Calculated properties

compound & system & theory & remark & quadrupole coupling C_Q of ¹⁷O [MHz] & field-gradient asymmetry η \\
\hline
amorphous InGaZnO4 (cooled at 270 K/ps) & O atom (bonded to 2 In, 1 Ga and 1 Zn; 3.64 Å from the defect) (the lower in coupling of 2 such) at interstitial H (charge -1; as a hydroxyl; nearest metals Zn at 2.5 Å, Ga at 2.8 Å, In at 2.9 Å, Zn at 3.0 Å and Ga at 3.1 Å) & DFT (r2SCAN) & such values missed their lab check; a learned potential made the glass; metals trap two of the electrons, and in HSE06 such forms are almost never as stable as charge +1; includes a lasting rearrangement of the glass & 2.36 & 0.66 \\